Computed values

| formula | theory | remark | reaction energy with each species adsorbed separately [eV] |
|---|---|---|---|
| the reaction CHCHC(O)CHCHC* + O* → CCHCHC(O)CHC* + OH* on Mo(110) | r²SCAN+rVV10//rev-vdW-DF2 | not checked against measurements | 0.89 |